1. single Ti adatom at a close-packed step of Cu(100): transition-state theory on r²SCAN+rVV10 (remark: this method missed its lab check on barriers; the prefactor is assumed, and may be tenfold off) single-path rate of adatom descent at the step via atomic exchange at 25 °C 94000 s⁻¹, single-path rate of adatom descent at the step via atomic exchange at 100 °C 3.1e+06 s⁻¹, single-path rate of adatom descent at the step via atomic exchange at 250 °C 1.7e+08 s⁻¹, single-path rate of adatom descent at the step via atomic exchange at 400 °C 1.5e+09 s⁻¹
2. alpha-quartz O₂Si, Hf_Si-V_O associate, charge -1, spin 1/2, about C1 symmetry, nucleus: O with 2 Si at 1.61 to 1.62 Å, 3.5 Å from the atom with the most spin: r²SCAN on HSE06 geometries (remark: a lower, rearranged state exists; in a test radical the isotropic part was over 25% off the all-electron value) ¹⁷O A_iso -20.4 MHz, uniaxial hyperfine constant b of the oxygen-17 nucleus (A∥ = a + 2b) -1.23 MHz
3. ZrO₂:(Al,V) in the polar Pca2₁ phase, on 9.38% and 9.38% of cation sites respectively, stress-free, one Zr₂₆Al₃V₃O₆₄ SQS, monodomain, 1 = long axis, 3 = polarization direction with fluorite as the nonpolar reference: GGA-PBEsol (remark: not checked against measurements) piezoelectric stress coefficient e31 -1.46 C/m2, piezoelectric stress coefficient e32 -1.26 C/m2, piezoelectric stress coefficient e15 -0.15 C/m2, piezoelectric stress coefficient e24 0.78 C/m2
4. Mn–Rb pair (neutral atoms, isolated), vs. E_cm, classical scattering on the repulsive part of V(r), lowest state found: scalar-relativistic LDA (remark: not checked against measurements) elastic momentum-transfer cross section Q_m at 100 eV 3.85 Å², elastic momentum-transfer cross section Q_m at 300 eV 2.39 Å², elastic momentum-transfer cross section Q_m at 1000 eV 1.30 Å², elastic momentum-transfer cross section Q_m at 3000 eV 0.649 Å²
5. substitutional F at the O site in a-InGaZnO with In:Ga:Zn = 4:1:1, O site, original bond lengths 2.02 Å (Zn) and 2.16, 2.16, 2.39 Å (In): r2SCAN meta-GGA (remark: a learned potential made the glass; not checked against measurements; one site in one model) energy change on filling the oxygen vacancy from ½F₂ (charge 0 before and +1 after, Fermi level at the conduction band edge, negative if favourable) -5.19 eV, energy change on filling the oxygen vacancy from ½F₂ (charge +2 before and +1 after, Fermi level at the conduction band edge, negative if favourable) -4.50 eV
6. SiClCH₃* dissociation into CH₃* + SiCl* on the silicon-terminated (210) surface of TiSi (b < c < a setting): harmonic transition-state theory on r²SCAN+rVV10//rev-vdW-DF2 (remark: the same calculation in rev-vdW-DF2 missed its lab check on barriers) log10 of the forward rate constant in s⁻¹ at 200 °C -1.8, log10 of the forward rate constant in s⁻¹ at 300 °C 0.8, log10 of the forward rate constant in s⁻¹ at 400 °C 2.6, log10 of the reverse rate coefficient in s⁻¹ per surface site at 300 °C, for unit coverages of the reacting species 8.3
7. elementary step *Si₃H₈ + *F → *SiH₃SiH₂SiH₂ + *HF on the Si-terminated (011) surface of PtSi (b < a < c setting): r²SCAN+rVV10//rev-vdW-DF2 (remark: the same calculation in rev-vdW-DF2 missed its lab check; only an estimate, as no saddle converged) energy barrier measured from the isolated adsorbed reactants 1.81 eV
8. Si(110):H (1 H per top Si), etch step (*Si)(*SiH)2SiH + HF(g) + H2O(g) → (*Si)(*SiH)2SiF + H2(g) + H2O(g) (HF replacing H, with H2O as the proton's relay), 1.25 nm² slab model: HSE06-D3(BJ)//r²SCAN+rVV10 with a CCSD(T) cluster correction (remark: r2SCAN+rVV10 missed its lab check on barriers) ΔE‡ relative to the adsorbed reactants 1.59 eV, relative TS energy (separated reactants = 0) 1.01 eV, reverse activation barrier with respect to the adsorbed final state 2.19 eV
9. (111) face of TiN with a full O adlayer, one-third H-capped, occupying the positions of the missing next N layer, N atom (in H5N2, which has no bond to the surface; bonded to 3 H and N; donating 2 H bonds to O) of reacted N2H4 (turned into H5N2 (with H from the slab, with no bond to the surface)), surface concentration Γ = 1.08 nm⁻²: PBEsol ΔSCF on r²SCAN+rVV10 geometries (remark: its lab check passed, but had no case like this; an idealized termination; other products may be lower; a charge-transfer final state, so the main line may lie higher) N 1s binding energy (referenced to the Fermi level, calibrated to one measured line) 402.84 eV, E_B(N 1s) − E_B(substrate N 1s) 5.41 eV
10. gas-phase reaction Te(NHtBu)2 → Te(NHtBu) + NHtBu: ωB97M(2)//PBE0-D3(BJ) (remark: not checked against measurements) DH_298 (bond dissociation enthalpy) 214.6 kJ mol⁻¹
11. polar orthorhombic Pca21 phase of ZrO₂ in which yttrium replaces 6.25% of the cations, filling consecutive cation planes normal to c one at a time, and 1.56% of the oxygen atoms are removed for charge balance, zero stress, Zr₃₀Y₂O₆₃ supercell, homogeneous switching with the polar and spacer layers exchanging roles: r²SCAN+rVV10 (remark: this method missed its lab check; real films switch at far lower fields) intrinsic coercive field from the maximum slope of the switching path, forward 6.3 MV/cm, homogeneous-switching coercive field from the path's steepest slope, backward 5.7 MV/cm
12. Si₂Zr(010) [Cmcm, No. 63], outer planes as cut: Si2/Zr/Si/Si at depths of 0.0/2.1/2.9/4.5 Å, axes: 3.7 × 14.8 × 3.7 Å: RPBE//rev-vdW-DF2 (remark: not checked against measurements) surface energy γ (at mid-range chemical potentials) 1.77 J/m^2
13. a Si dangling bond (backed by three Si) near the interface of HfSiO4 on Si(001), 0.6 Å into the Si from interface 1, the upper (001) face of Si against HfSiO4, total charge 0, reaction: Si• + HF → Si-F + H: r2SCAN meta-GGA (remark: one path at one site in one model; the released atom ends up bonded, not free; not checked against measurements) energy of the initial state with respect to the neutral dangling bond plus free HF -0.52 eV, E_FS − E(DB⁰) − E(HF, gas) 0.24 eV, asymptotic reaction energy (separated reactants to separated products) 0.41 eV
14. Rh [Fm3̄m, No. 225], V on Rh's site at the top of the slip by 1/6[11-2] on (111): PBEsol on r²SCAN geometries (remark: not checked against measurements) segregation energy at the site closest to the fault plane (negative = bound) 0.065 eV, segregation energy at the lowest-energy site near the fault (negative = bound) -0.124 eV
15. the gas-phase oxidative addition Co(CO)2(NO) + Si2H6 → Co(SiH3)2(CO)2(NO): r²SCAN-D4//ωB97X-D3(BJ) (remark: the same calculation in ωB97M-V missed its lab check on activation energies; spin-contaminated) ΔH_TS (298 K, singlet, step 2 of 2, vs. separated reactants) -54.8 kJ mol⁻¹
16. aqueous cleavage of the Si-P bond of SiH2(OH)-PH2 (a cluster model of phosphorus-doped silicon) by water, associative reaction in pure water with 3 more waters included explicitly: PBE0-D3(BJ)/SMD//B3LYP-D4 (remark: this method missed its lab check; the change with temperature is unreliable) base-10 logarithm of the per-bond Eyring rate (s⁻¹) in neat water at 80 °C -1.5, base-10 logarithm of the per-bond Eyring rate (s⁻¹) in neat water at 160 °C -0.2